DFT results

AsNi2Te2 (P63/mmc)
functional: r2SCAN+rVV10
calculated E_gap: 0.00 eV